DFT results

r2SCAN gives the 155Gd Mössbauer effect in In₃CuPt₂YGd₂ (space group #38) an isomer shift against a source in SmPd3 (Gd) of 0.36 mm/s, a quadrupole coupling (Gd) of 4.46 mm/s, a field gradient Vzz (Gd) of 10.1 ×10²¹ V/m² and a field gradient's asymmetry (Gd) of 0.28.
r2SCAN+rVV10 predicts that Mo2TeSeS2 (space group P3m1) has a mean Bader charge (Mo) of 1.08 e, a mean Bader charge (Te) of -0.26 e, a mean Bader charge (Se) of -0.53 e and a mean Bader charge (S) of -0.69 e.
r2SCAN+rVV10 predicts that Bi₂Na₅K (space group #156) has a field gradient Vzz (K) of -0.94 ×10²¹ V/m², a field gradient's asymmetry (K) of 0.00, a quadrupole coupling size (K) of 1.37 MHz and a highest NQR line (K) of 0.683 MHz.
r2SCAN predicts that Os₂Zr₄N (space group #227) has an elastic constant (C11) of 341 GPa, an elastic constant (C12) of 136 GPa and an elastic constant (C44) of 94.1 GPa.